DFT results

compound; space group; functional; remark; energy of mixing from Pt3Pd2 and Pt3Li2 in the R-3m structure [meV/atom]
Pt3LiPd; No. 10; LAK; doubtful: it includes the strain energy of another functional's geometry; -47.26
Pt6LiPd3; Pm; optB88-vdW; doubtful: it includes the strain energy of another functional's geometry; -25.36